Simulation summary

DFT-r2SCAN run on monoclinic Pd₆Ba₂Sb in #12 finished: interband ε2 (0.5 eV) = 52, interband ε2 (0.75 eV) = 26, interband ε2 (1 eV) = 21, interband ε2 (1.25 eV) = 19, interband ε2 (1.5 eV) = 16, interband ε2 (2 eV) = 13